Calculated properties

[r2SCAN meta-GGA] GaMn₈Zr₃ [P3m1, #156] (remark: doubtful: the cells may be in different spin or electronic states, so their differences needn't come from the stated change): largest atomic spin magnetic moment = 2.288 Bohr magnetons
[r2SCAN meta-GGA] AgAu₄Mn(1 0 1) slab [P4/mmm, #123], film 9.4 angstroms in thickness (remark: not the ground state): largest atomic spin magnetic moment = 4.355 Bohr magnetons
[AM05+U] VY₂O₅ [C2/c, #15]: largest atomic spin magnetic moment = 0.951 Bohr magnetons
[DFT (PBEsol)] Mn2FeCo [R3m], (11-20) surface, 6.1 Å film (remark: doubtful): largest atomic spin magnetic moment = 2.873 Bohr magnetons
[SCAN] Li11PbNb4O16 [P2]: largest atomic spin magnetic moment = 0.763 Bohr magnetons
[rVV10] low-temperature CrI₃, sheet, number of layers: 1: largest atomic spin magnetic moment = 2.972 Bohr magnetons, magnetocrystalline anisotropy energy per unit film area (positive for an easy axis) = 0.440 mJ/m², mL (most magnetic element) = 0.078 Bohr magnetons
[HISS] Al₅InAs₅Sb [Cm, #8], neutral As vacancy defect (site 2 of 5), supercell of 36 atoms: largest atomic spin magnetic moment = 0.123 Bohr magnetons
[r2SCAN+D4] LiZn2GaO4 [I-42m], Cu substituting for Zn, 1 in 8 (remark: doubtful: the run may have ended in a false, metastable or unconverged electronic or spin state): largest atomic spin magnetic moment = 0.630 Bohr magnetons
[MS0] CrLiKO₄ [I4̄, #82], Ta substitutional on Cr, sublattice concentration 1/4 (remark: doubtful: the cell's symmetry or starting geometry may have kept it from a lower structure): largest atomic spin magnetic moment = 0.226 Bohr magnetons
[HSE12] SnGaNiSiO₆ [R3, #146]: largest atomic spin magnetic moment = 1.747 Bohr magnetons
[PBEsol+SOC] SiO₂ [P6₃22, #182], Re substitutional on Si, Re doping level: 25% (remark: doubtful: differences from other cells or methods may come from unequal k-meshes, smearings or other settings): largest atomic spin magnetic moment = 0.758 Bohr magnetons
[HSE12] NiPtF₂ [R3̄m, #166]: largest atomic spin magnetic moment = 1.778 Bohr magnetons
[HSE06 hybrid DFT] ReK₃H₆ [Fm3̄m, #225]: largest atomic spin magnetic moment = 0.769 Bohr magnetons
[r2SCAN meta-GGA] D0c AlPt₃, Co substitutional on Al, sublattice concentration 1/8: largest atomic spin magnetic moment = 2.436 Bohr magnetons
[DFT (PBEsol)] pyrochlore Nb₂Ca₂O₇, Te substitutional on Ca, sublattice concentration 1/8 (remark: doubtful: two programs disagree under PBEsol): largest atomic spin magnetic moment = 0.470 Bohr magnetons
[r2SCAN+rVV10] CrGa2AlO6 [R3]: largest atomic spin magnetic moment = 2.556 Bohr magnetons
[HSE06 hybrid DFT] NiPSe₃ [C2/m, #12], sheet, number of layers: 1 (remark: not the ground state): largest atomic spin magnetic moment = 1.463 Bohr magnetons
[HISS] K2MnHgCl6 [P-1], (110) surface, 7.2 Å film (remark: not the ground state): largest atomic spin magnetic moment = 4.508 Bohr magnetons
[r2SCAN meta-GGA] CoO2, Ru substituting for Co in a sheet, 1 in 12 (remark: doubtful: differences from other cells or methods may come from unequal k-meshes, smearings or other settings): largest atomic spin magnetic moment = 1.727 Bohr magnetons
[HSE06 hybrid DFT] PaCl₄(1 1 0) slab [I4₁/amd, #141], film 8.8 angstroms in thickness: largest atomic spin magnetic moment = 0.934 Bohr magnetons
[HSE06 hybrid DFT] NaNiO2 [P21/c], (010) surface, 9.0 Å film: largest atomic spin magnetic moment = 1.595 Bohr magnetons
[r2SCAN+rVV10] η-Cu₂Ti₄O, Fe substitutional on Ti (6-fold site), sublattice concentration 1/16: largest atomic spin magnetic moment = 3.024 Bohr magnetons
[r2SCAN meta-GGA] TiTl₂LiCl₆(101̄0) slab [R3̄, #148], film 6.0 angstroms in thickness: largest atomic spin magnetic moment = 0.867 Bohr magnetons
[PBEsol+SOC] NdP [Fm-3m] (remark: doubtful): largest atomic spin magnetic moment = 2.803 Bohr magnetons, magnitude of the largest atomic orbital magnetic moment = 2.108 Bohr magnetons [measured: ordered moment 1.8 μB (cubic, for Nd, 4.2 K)]